Simulation summary

When InNi4Sr (space group #216) is calculated with r2SCAN meta-GGA, the main component Vzz of the EFG tensor at Sr is 0.00 ×10²¹ V/m², the main component Vzz of the EFG tensor at Ni is -1.38 ×10²¹ V/m², the (Vxx − Vyy)/Vzz at the Ni site is 0.00, the Ni quadrupolar coupling constant CQ (absolute value) is 5.42 MHz, the highest nuclear quadrupole resonance frequency of nickel is 2.71 MHz and the main component Vzz of the EFG tensor at In is 0.00 ×10²¹ V/m².

We ran r2SCAN meta-GGA on IrRu2Y3 (space group #123) and found that its elastic constant C11 is 211 GPa, its elastic constant C12 is 86.2 GPa, its elastic constant C13 is 81.0 GPa, its elastic constant C33 is 221 GPa, its elastic constant C44 is 46.7 GPa and its elastic constant C66 is 47.7 GPa.